compound, symmetry, method, phonon-limited resistivity at 300 K [μΩ cm]
AlRh6Si4, P-6m2, PBEsol, 44.5